Simulation summary

Formula & System & Functional & Remark & Lattice constant a [Å] & Lattice constant b [Å] & Lattice constant c [Å] \\
\hline
polar ZrO$_2$ (Pca2_1, No. 29) with 12.5% Y occupancy of the cation positions, the dopants grouped on adjoining sites and 3.12% of the O positions left empty to compensate & Zr$_{28}$Y$_4$O$_{62}$ periodic cell, no epitaxial constraint, relaxed lattice & DFT-LDA & the polar phase is strongly distorted & 5.194 & 5.062 & 5.087 \\